Calculated properties

Compound & Symmetry & Theory & Result \\
\hline
SrCl$_{2}$·6H$_{2}$O & P321 & r2SCAN+rVV10 & root-mean-square displacement of Sr along one axis at 0 K 0.046 Å; root-mean-square displacement of O along one axis at 0 K 0.078 Å; root-mean-square displacement of H along one axis at 0 K 0.154 Å; root-mean-square displacement of Cl along one axis at 0 K 0.068 Å \\
UCs$_{4}$Se$_{5}$ & I4 & r2SCAN+rVV10 & root-mean-square displacement of Cs along one axis at 0 K 0.051 Å; root-mean-square displacement of U along one axis at 0 K 0.036 Å; root-mean-square displacement of Se along one axis at 0 K 0.052 Å \\
zinc iodate & P2$_{1}$ & r²SCAN & root-mean-square displacement of Zn along one axis at 0 K 0.046 Å; root-mean-square displacement of I along one axis at 0 K 0.036 Å; root-mean-square displacement of O along one axis at 0 K 0.065 Å \\
K2LiBO3 & C2 & r²SCAN & root-mean-square displacement of K along one axis at 0 K 0.063 Å; root-mean-square displacement of Li along one axis at 0 K 0.079 Å; root-mean-square displacement of B along one axis at 0 K 0.057 Å; root-mean-square displacement of O along one axis at 0 K 0.067 Å \\
InMnCuSe$_{3}$ & Cm & r2SCAN+rVV10 & root-mean-square displacement of Cu along one axis at 0 K 0.056 Å; root-mean-square displacement of Mn along one axis at 0 K 0.052 Å; root-mean-square displacement of In along one axis at 0 K 0.043 Å; root-mean-square displacement of Se along one axis at 0 K 0.045 Å \\
GaMgAgTe$_{3}$ & Cm & r2SCAN+rVV10 & root-mean-square displacement of Ag along one axis at 0 K 0.054 Å; root-mean-square displacement of Mg along one axis at 0 K 0.064 Å; root-mean-square displacement of Ga along one axis at 0 K 0.048 Å; root-mean-square displacement of Te along one axis at 0 K 0.043 Å \\
silver bismuth tungstate & I-4 & r²SCAN & root-mean-square displacement of Ag along one axis at 0 K 0.044 Å; root-mean-square displacement of Bi along one axis at 0 K 0.035 Å; root-mean-square displacement of W along one axis at 0 K 0.033 Å; root-mean-square displacement of O along one axis at 0 K 0.063 Å \\
InScMnF$_{6}$ & P312 & r2SCAN+U & root-mean-square displacement of Mn along one axis at 0 K 0.053 Å; root-mean-square displacement of Sc along one axis at 0 K 0.051 Å; root-mean-square displacement of In along one axis at 0 K 0.059 Å; root-mean-square displacement of F along one axis at 0 K 0.077 Å \\
Zn$_{2}$MoO$_{7}$Te & P2$_{1}$ & r²SCAN & root-mean-square displacement of Zn along one axis at 0 K 0.045 Å; root-mean-square displacement of Mo along one axis at 0 K 0.038 Å; root-mean-square displacement of Te along one axis at 0 K 0.036 Å; root-mean-square displacement of O along one axis at 0 K 0.065 Å \\
Cu2MnSnTe2Se2 & C2 & r2SCAN+rVV10 & root-mean-square displacement of Cu along one axis at 0 K 0.054 Å; root-mean-square displacement of Mn along one axis at 0 K 0.052 Å; root-mean-square displacement of Sn along one axis at 0 K 0.040 Å; root-mean-square displacement of Te along one axis at 0 K 0.041 Å; root-mean-square displacement of Se along one axis at 0 K 0.045 Å \\
PtKIO$_{6}$ & P312 & r²SCAN & root-mean-square displacement of K along one axis at 0 K 0.061 Å; root-mean-square displacement of Pt along one axis at 0 K 0.028 Å; root-mean-square displacement of I along one axis at 0 K 0.030 Å; root-mean-square displacement of O along one axis at 0 K 0.056 Å \\
CuS$_{3}$O$_{9}$ & Cc & r²SCAN & root-mean-square displacement of Cu along one axis at 0 K 0.046 Å; root-mean-square displacement of S along one axis at 0 K 0.053 Å; root-mean-square displacement of O along one axis at 0 K 0.071 Å \\